formula; case; functional; R(Al-As) in the transition-state geometry, new bond [Å]; R(C-As) in the transition-state geometry, new bond [Å]; TS bond length of the Al–C bond that is cleaved [Å]; lower bound on the magnitude of the imaginary frequency at the transition state [1/cm]
clean (001) surface of InAs in the β2(2×4) structure; reaction Al(CH3)3(g) → Al(CH3)2* + CH3* (dissociative adsorption) at the two atoms of one dimer (bare As and bare As), the dimer is a top one, 2.96 nm² cell; r2SCAN+rVV10; 2.52; 2.33; 2.17; 134